Calculations on VBr2Cl in Fddd with a study of an altermagnet's splitting in HSE06 (with r2SCAN+U+rVV10's k-mesh correction) yield a mean altermagnetic spin-splitting energy calculated with the HSE06 hybrid functional of 0.046 eV.
With a study of an altermagnet's splitting in HSE06 (with r2SCAN+rVV10's k-mesh correction), we obtain for MnFeRhCl6 in P21212 (remark: from a coarse k-mesh) a mean altermagnetic spin-splitting energy calculated with the HSE06 hybrid functional of 0.090 eV.
Calculations on SrFeO2F in Imma with a study of an altermagnet's splitting in HSE06 (with r2SCAN's k-mesh correction) yield a mean altermagnetic spin-splitting energy calculated with the HSE06 hybrid functional of 0.023 eV.
Calculations on Cu(OH)F in P21/c with a study of an altermagnet's splitting in HSE06 (with r2SCAN's k-mesh correction) (remark: from a coarse k-mesh) yield a mean altermagnetic spin-splitting energy calculated with the HSE06 hybrid functional of 0.069 eV.
With a test of r2SCAN's magnetic order (no splitting calculated), we obtain for Li3CrO4 in Pmn21 a mean altermagnetic spin-splitting energy calculated with the HSE06 hybrid functional of 0.000 eV.
With a study of an altermagnet's splitting in HSE06 (with r2SCAN+rVV10's k-mesh correction), we obtain for CuFe2O2F4 in P21/c (remark: from a coarse k-mesh) a mean altermagnetic spin-splitting energy calculated with the HSE06 hybrid functional of 0.050 eV.
With a test of r2SCAN+rVV10's magnetic order (no splitting calculated), we obtain for BaRu2O6 in P-31m a mean altermagnetic spin-splitting energy calculated with the HSE06 hybrid functional of 0.000 eV.
Calculations on Mn3SeS2 in P-62m with a study of an altermagnet's splitting in HSE06 (with r2SCAN+rVV10's k-mesh correction) yield a mean altermagnetic spin-splitting energy calculated with the HSE06 hybrid functional of 0.273 eV.
With a study of an altermagnet's splitting in HSE06 (with r2SCAN+U's k-mesh correction), we obtain for CsZnFeF6 in Imma a mean altermagnetic spin-splitting energy calculated with the HSE06 hybrid functional of 0.081 eV.
With a test of r2SCAN+U's magnetic order (no splitting calculated), we obtain for CrOF2 in Cc a mean altermagnetic spin-splitting energy calculated with the HSE06 hybrid functional of 0.000 eV.
Calculations on CsWCl6 in C2/c with a study of an altermagnet's splitting in HSE06 (with r2SCAN+U+rVV10's k-mesh correction) yield a mean altermagnetic spin-splitting energy calculated with the HSE06 hybrid functional of 0.061 eV.
With a test of r2SCAN's magnetic order (no splitting calculated), we obtain for LuRuO4 in Pca21 a mean altermagnetic spin-splitting energy calculated with the HSE06 hybrid functional of 0.000 eV.